| formula | space group | method | remark | result |
|---|---|---|---|---|
| rhombohedral RhPt | R-3m, #166 | LDA | doubtful | energy relative to the P4/mmm structure 10.97 meV/atom |
| TiGa | Pnma | PET-MAD-S 1.6 (machine-learned potential) | - | energy relative to the P4/mmm structure 79.69 meV/atom |
| orthorhombic TaIr | Cmcm, #63 | PBEsol | - | energy relative to the P4/mmm structure 31.17 meV/atom; Poisson's ratio (Hill average) 0.348; longitudinal speed of sound in a polycrystal 4.614 km/s; transverse speed of sound in a polycrystal 2.229 km/s; elastic Debye temperature 295.3 K |
| TiAl | Pnma | r2SCAN+rVV10 | doubtful: it includes the strain energy of another functional's geometry | energy relative to the P4/mmm structure 24.58 meV/atom |
| low-pressure magnesium boronitride | - | HSE06 | doubtful: it includes the strain energy of another functional's geometry | energy relative to the P4/mmm structure -53.49 meV/atom |
| trigonal ordered Mg0.5Zn0.5O | P3m1, #156 | MACE-MPA-0 (machine-learned potential) | - | energy relative to the P4/mmm structure -29.46 meV/atom |
| orthorhombic Ni2CuAl | Pmmm, #47 | LDA | doubtful: it includes the strain energy of another functional's geometry | energy relative to the P4/mmm structure 49.49 meV/atom |
| SrCaTe2 | R3m | optB88-vdW | - | energy relative to the P4/mmm structure 61.43 meV/atom |